AgCu2PS4 [Pmn21] / HSE06+D3 / magnetic moment per atom: 0.0 μB/atom
orthorhombic YZr2S3 [No. 71] / r2SCAN meta-GGA / magnetic moment per atom: 0.0 μB/atom
tetragonal GdTaGe [No. 129] / r2SCAN meta-GGA / magnetic moment per atom: 2.6 μB/atom
rhombohedral InSnTe [No. 166] / r2SCAN+rVV10 / magnetic moment per atom: 0.0 μB/atom
orthorhombic Hf3V2Ga6 [No. 59] / r2SCAN meta-GGA / magnetic moment per atom: 0.0 μB/atom
monoclinic Ni3Pd4 [No. 12] / OFR2 / magnetic moment per atom: 0.5 μB/atom
Ir2S7 [P21/m] / r2SCAN+rVV10 / magnetic moment per atom: 0.0 μB/atom
cubic Ga7AlBi8 [No. 216] / r2SCAN+rVV10 / magnetic moment per atom: 0.0 μB/atom
monoclinic Sc2PtAs [No. 11] / r2SCAN meta-GGA / magnetic moment per atom: 0.0 μB/atom
hexagonal SrIn2As2 [No. 194] / r2SCAN+rVV10 / magnetic moment per atom: 0.0 μB/atom
hexagonal LiBeSb [No. 186] / r2SCAN+rVV10 / magnetic moment per atom: 0.0 μB/atom
Fe2TiO5 [Cmcm] / r2SCAN+U / magnetic moment per atom: 0.0 μB/atom
rhombohedral Ti2Ta4Al7 [No. 166] / r2SCAN meta-GGA (remark: the magnetic order is undecided) / magnetic moment per atom: 0.1 μB/atom
tetragonal Fe4AlSi3 [No. 123] / r2SCAN meta-GGA / magnetic moment per atom: 0.0 μB/atom
PSe [Pbcn] / r2SCAN+D4 / magnetic moment per atom: 0.0 μB/atom
hexagonal Mn10Ge3Si3 [No. 189] / r2SCAN meta-GGA / magnetic moment per atom: 1.8 μB/atom
Cu2HgSiSe4 [Pmn21] / HSE06 hybrid DFT / magnetic moment per atom: 0.0 μB/atom
triclinic CaMg15Ge8Si8N32 [No. 1] / r2SCANh / magnetic moment per atom: 0.0 μB/atom
hexagonal MnFeAl [No. 194] / r2SCAN meta-GGA / magnetic moment per atom: 2.0 μB/atom
tetradymite Bi14Te13S8 [No. 148] / HSE06+D3 / magnetic moment per atom: 0.0 μB/atom
tetragonal CsNaSe [No. 129] / r2SCAN meta-GGA / magnetic moment per atom: 0.0 μB/atom
monoclinic BaBiAs2 [No. 12] / r2SCANh / magnetic moment per atom: 0.0 μB/atom
tetragonal CaTiO3 [I4/mcm] / r2SCAN+rVV10 / magnetic moment per atom: 0.0 μB/atom
tetragonal HfCo2Si2 [No. 139] / r2SCAN meta-GGA / magnetic moment per atom: 0.0 μB/atom